DFT results

Task: estimate the r²SCAN+rVV10 result for Cs2BiTe3 (Cmcm).
Answer: magnitude of C_Q(Bi) 324 MHz and highest-frequency Bi NQR line 51.5 MHz

Task: estimate the r2SCAN result for BaMgAsF (P4/nmm).
Answer: basal-plane hole effective mass 0.53 m0